Calculated properties

formula  space group  case  functional  remark  result
NaCsPH  #156  Ge dopant on a P site, 11.1% Ge-doped  r²SCAN  doubtful  mean distance from the doped site to its nearest neighbour 1.615 Å
AlIn2F6  #12  O dopant on a F site (2-fold site), 16.7% O-doped  r²SCAN  -  mean distance from the doped site to its nearest neighbour 1.797 Å; change in volume per atom 5.549 %
CsVCl6  F-43m  S substituting for Cl, 1 in 24  r²SCAN  -  mean distance from the doped site to its nearest neighbour 2.038 Å; change in volume per atom 0.355 %
PtS4F  #2  Cl dopant on a F site, on 1 of 4 sublattice sites  rVV10  -  mean distance from the doped site to its nearest neighbour 2.136 Å; change in volume per atom 3.733 %
LuSeO3F  #11  Br dopant on an O site (3-fold site), on 1 of 12 sublattice sites  HSE  -  mean distance from the doped site to its nearest neighbour 2.694 Å; change in volume per atom 3.679 %
BaP2O4H4  Ccce  Cl substituting for O, 1 in 16  r²SCAN+D3(BJ)  -  mean distance from the doped site to its nearest neighbour 2.495 Å; change in volume per atom 4.535 %
Ba2SrSeO6  Fm-3m  As substituting for O, 1 in 24  r²SCAN  -  mean distance from the doped site to its nearest neighbour 2.242 Å; change in volume per atom 5.553 %